First-principles data

BeSe (F-43m), coherent twin boundary on (111), a rotation twin, repeated every 36 Å | HSE06 on r²SCAN geometries (remark: not checked against measurements) | theoretical reference band gap, defect-free bulk 3.487 eV
pristine Mo(110), reaction MoCp2H2 → C10H11Mo* + H* (by C-H scission; MoCp2H2 = bis(cyclopentadienyl)dihydridomolybdenum), 1.12 nm² of surface per supercell | r²SCAN+rVV10 | qB(reacting C, TS) from Bader charge analysis -0.46 e | qB(reacting H, TS) from Bader charge analysis -0.20 e
gas-phase reaction ZrCl3(NiPr2) → ZrCl3 + NiPr2 | PBE0-D3(BJ) | R(Zr-N_LG) in the reactant, LG = leaving group 1.967 Å | total bond order to the leaving ligand (Wiberg-Mayer analysis) 1.16 | relaxed bond stiffness (inverse compliance) of the bond being cleaved 367 N/m | Bader fragment charge of the leaving ligand before dissociation -0.41 e | electronic dissociation energy to unrelaxed fragments 422 kJ/mol
pair of neutral Be and Ni atoms in vacuum, lowest-lying state found, unrestricted orbitals | scalar-relativistic r²SCAN | excess of α over β electrons at an interatomic distance of 0.1 Å 2 | excess of α over β electrons at an interatomic distance of 0.125 Å 2 | excess of α over β electrons at an interatomic distance of 0.15 Å 2 | excess of α over β electrons at an interatomic distance of 0.2 Å 2 | excess of α over β electrons at an interatomic distance of 0.25 Å 2 | excess of α over β electrons at an interatomic distance of 0.3 Å 2
NiAl (Pm-3m), in compression along [111], other stresses relaxed | DFT-r2SCAN (remark: past the first instability in r2SCAN) | change in volume when compressed to 24% strain -15.7 % | change in volume when compressed to 26% strain -16.8 % | change in volume when compressed to 28% strain -17.9 % | change in volume when compressed to 30% strain -19.1 %
the Si vacancy on Nb/Si-terminated C40 NbSi2(11-20), ideal cut, lowest-energy termination | DFT-r2SCAN (remark: not checked against measurements; its lowest form is Si vacancy plus Si on Nb's site plus Nb on Si's site; a lower path may exist; this ideal face wouldn't be stable in equilibrium) | Vineyard attempt frequency across [001] 9.2 THz | size of the imaginary frequency along the reaction coordinate at the transition state, jump across [001] 4.0 THz
AlB2 (P6/mmm), (10-10) top surface, current in that plane and perpendicular to [-12-10], single crystal with fully diffuse surfaces | r²SCAN + a Boltzmann size-effect model (remark: not checked against measurements; its bulk resistivity comes from a calculation that missed its lab check) | resistivity at 295 K for a film thickness of 5 nm 10.7 μΩ·cm | resistivity at 295 K for a film thickness of 10 nm 7.41 μΩ·cm | resistivity at 295 K for a film thickness of 20 nm 5.46 μΩ·cm
the gas-phase dissociation GeCl2(OH) → GeCl(OH) + Cl | r²SCAN-D4//ωB97X-D3(BJ) (remark: not checked against measurements) | D_0 2.03 eV
the reaction CH3C(CH2)CH2* → tmm* + H* on Al-terminated RuAl(100), tmm: trimethylenemethane | harmonic transition-state theory on rev-vdW-DF2 (remark: this method missed its lab check on barriers) | log10 of the forward rate coefficient in s⁻¹ at 200 °C 4.1 | log10 of the forward rate coefficient in s⁻¹ at 300 °C 5.6 | log10 of the forward rate coefficient in s⁻¹ at 400 °C 6.6 | lg(k_rev/s⁻¹) at 300 °C, site-normalised, unit coverages 4.6
CF3C(O)O adsorbed on Ir(111) | RPBE//rev-vdW-DF2 (remark: the same calculation in rev-vdW-DF2 missed its lab check) | reaction energy of formation from gaseous H₂O, CH₄, HF and H₂ 5.25 eV
pair of neutral V and Bi atoms in vacuum, lowest state found, V(r)/(Z_1Z_2e²/4πε_0r) | scalar-relativistic r²SCAN (remark: not checked against measurements) | screening function at an interatomic distance of 0.7 Å 0.0201 | screening function at an interatomic distance of 0.8 Å 0.0139 | screening function at an interatomic distance of 0.9 Å 0.00990
hydrogenated a-SiCN containing 39 atom % H (Si₃₆N₂₂C₂₈H₅₄ supercell), reaction Si-H + HF → Si-F + H2 of one molecule with one Si-H bond, lowest of all such bonds tested | rev-vdW-DF2 on r²SCAN+rVV10 geometries (remark: barely checked against measurements; the glass is a bond-switching model; probably about 0.2 eV too low, to judge by coupled cluster on molecules) | reaction barrier measured from the free molecule and the empty glass 0.50 eV
Al₇BN₈ (Cm, monoclinic), lanthanum incorporated on the boron sublattice, atomically ordered alloy | DD-RSH-CAM (remark: the carriers may be the host's own) | zero-phonon line for electron capture in charge state +1 5.22 eV | E_rel (e⁻ capture at q = +1) 0.80 eV | ⟨ħω⟩ (e⁻ capture, initial q = +1) 82 meV | lower limit of the Huang-Rhys parameter for electron capture at q = +1 9.8 | classical activation energy for non-radiative electron capture by a centre of charge +1 6.13 eV | emission peak energy for radiative electron capture in charge state +1 4.42 eV
α-Al₂O₃, arsenic incorporated on the aluminum sublattice | G0W0 from r²SCAN + r²SCAN relaxation energies (remark: the host's gap may be too narrow; not converged with the cell's size; not checked against measurements) | transition level (2+/0) above Ev 4.39 eV | acceptor level (0/1−) above Ev 6.91 eV | double acceptor level (1−/2−) above Ev 7.26 eV
trivalent silicon defect bonded to three oxygen atoms near the interface of SiO₂ on the polar faces of 4H-SiC, 4.6 Å into the amorphous SiO2 from interface 1, the Si face, (0001), of 4H-SiC against SiO2, total charge 0, reaction: Si-Cl + H2O → Si-OH + HCl | DFT-r2SCAN (remark: one path at one site in one model; an end point may not be fully relaxed; the path dips below its end; the products have a lower arrangement; not checked against measurements) | final-state energy EFS measured from the neutral passivated site and gas-phase H₂O at infinite separation -0.18 eV
gas-phase oxidative addition Rh(C2H4)(acac) + HCl → RhH(C2H4)(acac)Cl, acac: acetylacetonate | ωB97X-D3(BJ) (remark: a species has a lower, rearranged form) | Cl–H distance in the product (broken bond) 2.73 Å | Mayer's bond order for the ruptured chlorine-hydrogen bond in the reaction product 0.00 | Rh-Cl distance in the product (new bond) 2.28 Å | Mayer bond order between the newly bonded Rh and Cl atoms in the product 0.91 | Rh-H distance in the product (new bond) 1.48 Å | Mayer bond order between the newly bonded Rh and H atoms in the product 0.94
gas-phase elimination of atomic oxygen from IrO₂Cl⁺ yielding IrOCl⁺ | ωB97M-V//ωB97X-D3(BJ) (remark: not checked against measurements; unsure, as CCSD(T) disagrees) | E_diss at 0 K 4.11 eV
porous organosilicate glass (SiCOH) with a CH3:Si ratio of 2:3 (Si₂₇C₁₈O₄₅H₅₄ model), one CO2 molecule | PBE0-D3(BJ) on r²SCAN+rVV10 geometries (remark: not checked against measurements; the glass is a bond-switching model; in some cells the gas only turns or shifts at the saddle, or the top is approximate, as no saddle converged, or a lower path may be missing, or one of the path's saddles is unconfirmed, so the barrier may be too low) | activation energy for permeation, from the gas phase to the top of the easiest path through the glass (median of 5 cells) -0.19 eV | energy barrier for diffusion along the easiest path through the glass (highest point minus lowest-energy site, median of 5 supercells) 0.16 eV
amorphous phase of In-Ga-Zn-O with 5:1:3 cation stoichiometry, O atom (of those within 4 Å) whose 1s level changes most at an O vacancy holding one H (charge -1; with two electrons trapped on metals) | LAK ΔSCF on r²SCAN geometries (remark: not checked against measurements; a learned potential made the glass; without the cell's charged background, about 0.2 eV higher per unit of positive charge; most sites may ionize in a larger cell; most sites are probably less stable than at charge +1) | O 1s core-level shift (CLS) averaged over 6 sites and referenced to the mean O binding energy in the defect-free film -0.83 eV | shift in O 1s core-electron binding energy (ΔCEBE) from the O average of the film without defects, minimum of 6 sites -1.54 eV | O 1s core-level binding energy shift relative to the O average in the defect-free film (maximum over 6 sites) -0.13 eV
amorphous InGaZnO4 (cooled at 3 K/ps), O atom (bonded to 2 Ga and 1 Zn; 3.17 Å from the defect) at an O vacancy (charge 0; the missing O was bonded to 1 In, 1 Ga and 2 Zn; nearest metals Ga at 1.7 Å, Zn at 1.7 Å, In at 2.6 Å, Zn at 2.8 Å and Ga at 3.7 Å) | HSE06 on r²SCAN geometries (remark: such values missed their lab check; a learned potential made the glass) | oxygen-17 quadrupolar coupling C_Q 4.99 MHz
OH-terminated amorphous HfO₂ (6.7 OH nm⁻²), reaction AsH3 → AsH2* + H* (with the H going to the surface's O), 1.19 nm² of surface per supercell | ωB97M-V//r²SCAN+rVV10 (remark: not checked against measurements; one patch of a glass that a learned potential made; other bonds change too) | reaction energy with the products still adsorbed, referenced to the separated reactants 0.15 eV
the gas-phase reaction TiCl(OH)3 → Ti(OH)3 + Cl | a collision-limit estimate on PBE0-D3(BJ) (remark: not checked against measurements) | log10 of the upper limit to the high-pressure-limit rate constant (s⁻¹) at 200 °C -28.0 | log10 of the upper limit to the high-pressure-limit rate constant (s⁻¹) at 300 °C -20.2 | log10 of the upper limit to the high-pressure-limit rate constant (s⁻¹) at 400 °C -14.7
F⁻ attack on a SiH₂(GeH₃)-GeH₃ cluster representing SiGe with Si–Ge bond rupture in aqueous medium, 3 additional explicit H₂O, etchant at 1 mol L⁻¹, associative reaction path | PBE0-D3(BJ)/SMD//B3LYP-D4 (remark: this method missed its lab check; no saddle was found, so a constrained structure stands in for it) | G_rel(TS2) at 25 °C (Si–Ge bond rupture, isolated reactants = 0) 83.5 kJ/mol | ΔG(isolated reactants → TS3) at 25 °C with the Si-O bond forming in TS3 85.7 kJ/mol
CH3CH(CH3)NCH2 adsorbed on Ni(111) | r²SCAN+rVV10//rev-vdW-DF2 (remark: the same calculation in rev-vdW-DF2 missed its lab check on binding energies) | harmonic Gibbs free energy of adsorption at 10 Pa and 200 °C -0.31 eV | harmonic Gibbs free energy of adsorption at 10 Pa and 300 °C -0.03 eV | harmonic Gibbs free energy of adsorption at 10 Pa and 400 °C 0.25 eV